At the mBEEF level, trigonal Ti<sub>2</sub>VC<sub>3</sub> (#164) shows a mean atomic volume of 9.6 Å³/atom.